## K2O4U in I4/mmm
r2SCAN meta-GGA results
remark: without LO-TO splitting
maximum zone-center phonon frequency (no LO-TO splitting): 689 1/cm